compound	symmetry	theory	result
Sr<sub>2</sub>CoPtO<sub>6</sub>	P-1, #2	r2SCAN+U	site moments (Co) 2.91 μB; site moments (Pt) 0.43 μB
(O<sub>2</sub>)Zn<sub>2</sub>F<sub>5</sub>	Cmmm, #65	DFT-r2SCAN	site moments (Zn) -0.05 μB; site moments (O) 0.36 μB
Y<sub>6</sub>CoSe<sub>5</sub>	C2/m, #12	DFT-r2SCAN	site moments (Co) -0.81 μB
Sr<sub>3</sub>Ca<sub>2</sub>Ga<sub>2</sub>	C2/m, #12	DFT-r2SCAN	site moments (Ga) 0.08 μB
Zr2MnSi2	P4/mbm	DFT-r2SCAN	site moments (Zr) -0.19 μB; site moments (Mn) 3.42 μB
Rb<sub>3</sub>PuO<sub>4</sub>(OH)<sub>2</sub>·3H<sub>2</sub>O	C2/c, #15	r2SCAN+U	site moments (Pu) 0.96 μB
Ca<sub>5</sub>La	P4/mmm, #123	DFT-r2SCAN	site moments (La) 0.60 μB
Rb<sub>3</sub>Np<sub>3</sub>ZrSe<sub>8</sub>	R-3m, #166	r2SCAN+rVV10	site moments (Np) 3.72 μB; site moments (Zr) 0.08 μB
Sr<sub>2</sub>PaNpO<sub>6</sub>	P2<sub>1</sub>/c, #14	r2SCAN+U	site moments (Pa) 0.05 μB; site moments (Np) 3.39 μB
K<sub>2</sub>U<sub>2</sub>ZrS<sub>6</sub>	C2/m, #12	r2SCAN+rVV10	site moments (U) 2.38 μB; site moments (Zr) 0.25 μB
KCuNiF<sub>6</sub>	Imma, #74	r2SCAN+U	site moments (Cu) 1.18 μB; site moments (Ni) -1.64 μB
Na2PaPuSe4	P2/m	r2SCAN+rVV10	site moments (Pa) 1.21 μB; site moments (Pu) 5.05 μB
W2Mn21C6	Fm-3m	DFT-r2SCAN	site moments (W) -0.37 μB
CuMoSbO<sub>6</sub>	P4<sub>2</sub>nm, #102	r2SCAN+U	site moments (Cu) 0.70 μB; site moments (Mo) -0.55 μB
CaPtNpO<sub>6</sub>	P-31c, #163	DFT-r2SCAN	site moments (Np) 1.06 μB; site moments (O) -0.05 μB
Zn<sub>2</sub>NiO<sub>4</sub>	Imma, #74	r2SCAN+U	site moments (Ni) 0.60 μB